Computed values

With r2SCAN, we obtain for RbNaMgSb (P4/nmm) a ΔR between polarizations at 555 nm of 35 points.
Calculations on Hf7C5Cl4 (P-3m1) (wavelength: 555, thickness: 200) with PBEsol yield a ΔR between polarizations at 555 nm of 1 points.
With r²SCAN+rVV10, we obtain for La₃Mg₂P₂S₂ (No. 166) a ΔR between polarizations at 555 nm of 2 points.
Calculations on rock-salt InSe (Fm-3m) with r²SCAN+rVV10 yield a ΔR between polarizations at 555 nm of 0 points.
With r2SCAN, we obtain for Bi₇Ga₂O₁₁ (No. 39) (wavelength: 555, thickness: 200) a ΔR between polarizations at 555 nm of 12 points.
Calculations on Sm4TaN5 (C2/m) with r2SCAN yield a ΔR between polarizations at 555 nm of 7 points.
With r2SCAN, we obtain for MgZr₂N₃ (No. 15) a ΔR between polarizations at 555 nm of 16 points.
Calculations on Cu₇S₃Cl₄ (No. 156) with r2SCAN yield a ΔR between polarizations at 555 nm of 3 points.
With r2SCAN, we obtain for Ca3Sc2S5 (R-3m) (wavelength: 555, thickness: 200) a ΔR between polarizations at 555 nm of 15 points.
Calculations on Mg2HfZr3N6 (C2/m) (wavelength: 555, thickness: 200) with PBEsol yield a ΔR between polarizations at 555 nm of 2 points.
Calculations on AlTi4Si2N8 (R3m) (wavelength: 555, thickness: 200) with PBEsol yield a ΔR between polarizations at 555 nm of 5 points.
Calculations on Pr₂Sc₃S₆ (No. 12) with r2SCAN yield a ΔR between polarizations at 555 nm of 4 points.
With r2SCAN, we obtain for Au2Al7N7 (P3m1) a ΔR between polarizations at 555 nm of 17 points.
Calculations on Cu₂In₉N₈ (No. 119) with r2SCAN yield a ΔR between polarizations at 555 nm of 3 points.
With r2SCAN, we obtain for Sc₂₀Zr₇N₂₆ (No. 160) (wavelength: 555, thickness: 200) a ΔR between polarizations at 555 nm of 0 points.
Calculations on Li₂Ca₆Sc₄O₁₁ (No. 166) with r2SCAN yield a ΔR between polarizations at 555 nm of 9 points.